DFT results

a-HfO2 on a-InGaZn4O7, model's 36 Zn atoms bonded to four O in the amorphous InGaZn4O7 in a stack / PBEsol on HSE06 geometries (remark: atoms' shifts narrowly missed their lab check; one small model of the interface) / avg. initial-state Zn 2p CLS vs. mean BE in the a-InGaZn4O7 interior -0.07 eV / minimum Zn 2p binding energy shift without final-state screening, measured from the average line inside the amorphous InGaZn4O7 -0.58 eV / highest initial-state contribution to the zinc 2p binding-energy shift relative to the mean line inside the a-InGaZn4O7 0.44 eV